{"compound": "rutile GeO2", "space_group": "P42/mnm", "system": "As on Ge's site next to Si on Ge's site, charge 0, spin 1/2, about C2v symmetry, nucleus: Ge with 6 O at 1.87 to 1.92 Å, 2.93 Å from the atom with the most spin", "method": "r2SCAN on HSE06 geometries", "remark": "this charge is never the stable one; the isotropic part lacks core polarization", "isotropic component of the germanium-73 hyperfine tensor [MHz]": -29.0, "⁷³Ge anisotropic hf coupling A_aniso (A∥ = A_iso + 2A_aniso) [MHz]": 0.04}
{"compound": "diamond-cubic germanium", "system": "substitutional Au, at the measured lattice, charge -2, spin 1/2, about Cs symmetry, nucleus: Ge with 4 Ge at 2.43 to 2.46 Å, 6.12 Å from the atom with the most spin", "method": "r2SCAN on HSE06 geometries", "remark": "sensitive to the k-mesh; the isotropic part lacks core polarization", "isotropic component of the germanium-73 hyperfine tensor [MHz]": -8.34, "⁷³Ge anisotropic hf coupling A_aniso (A∥ = A_iso + 2A_aniso) [MHz]": -0.99}
{"compound": "zinc-blende GeSi", "system": "substitutional Hg impurity at the Si site, an ordered alloy, charge 0, spin 1, about C3v symmetry, nucleus: Ge with 4 Si at 2.40 to 2.41 Å, 3.83 Å from the atom with the most spin, mean of 6 alike", "method": "DD-PBE0 on HSE06 geometries", "remark": "the ground state is unsure; the isotropic part lacks core polarization", "isotropic component of the germanium-73 hyperfine tensor [MHz]": -2.64, "⁷³Ge anisotropic hf coupling A_aniso (A∥ = A_iso + 2A_aniso) [MHz]": -0.99}